DFT results

DFT (PBEsol) gives hexagonal InCoO₃ (#194) (remark: doubtful: it includes the strain energy of another functional's geometry) a heat of formation of -1.23 eV/atom.

Measurements on NbSi2 (P6222) find a formation enthalpy of -138 kJ/mol (298 K). vdW-DF gives NbSi2 (Cmcm) a heat of formation of -0.22 eV/atom.